crystal & system & functional & remark & hafnium 4f7/2 core-electron binding energy shift (ΔCEBE) from the same level in the substrate [eV] & initial-state contribution to the substrate-referenced hafnium 4f7/2 binding-energy shift [eV] & Hf 4f7/2 core-level shift from the substrate line (final-state part only) [eV] \\
\hline
hydroxylated monoclinic HfO2(-111), with 2.3 terminal OH and 2.3 bridging OH per nm² & surface Hf atom (bonded to 6 O, and to O of the adsorbate; 1.9 Å below the adsorbate-free surface's top heavy atom) beside the adsorbed product of the step O-Hf(NEt2)3* + H2O → O-Hf(NEt2)2(OH)* + HNEt2 (earlier: Hf(NEt2)4 binds at O-H and loses NEt2 as HNEt2), coverage 0.76 per nm² & r2SCAN ΔSCF on r2SCAN+rVV10 geometries & its lab check passed, but had no case like this; the product may have lower forms; less sure for a transition metal in a compound & -0.02 & -0.08 & 0.06 \\